1. MgPbSSe (P-6m2), +1.6% biaxial strain in the (0001) plane: DFT-PBEsol lowest zone-centre optic mode frequency (negative when imaginary) 35.16 cm-1
2. Ti2PtPdGa2 (P-6m2): SevenNet-l3i5 (machine-learned potential) lowest zone-centre optic mode frequency (negative when imaginary) 50.61 cm-1
3. AlB2-type CrB2 (P6/mmm), +1.5% biaxial strain in the (0001) plane: DFT-r2SCAN (remark: doubtful) lowest zone-centre optic mode frequency (negative when imaginary) 408.6 cm-1
4. MgMnZn (P4/nmm): PET-OMat-S (machine-learned potential) (remark: doubtful: it relaxed to a cell whose proportions differ from the given one's by over 8%) lowest zone-centre optic mode frequency (negative when imaginary) 91.31 cm-1
5. CsIO3 (R3m): DFT-r2SCAN lowest zone-centre optic mode frequency (negative when imaginary) 80.80 cm-1
6. ordered Mg0.25Hg0.25Cd0.5Te (R3m): MACE-MPA-0+D3(BJ) (machine-learned potential) lowest zone-centre optic mode frequency (negative when imaginary) 19.14 cm-1
7. Ag2Cu3 (I4/mmm): PET-MAD-S 1.6 (machine-learned potential) lowest zone-centre optic mode frequency (negative when imaginary) 79.43 cm-1
8. LiTaIrAl (F-43m): PET-OMat-S+D3(BJ) (machine-learned potential) lowest zone-centre optic mode frequency (negative when imaginary) 182.2 cm-1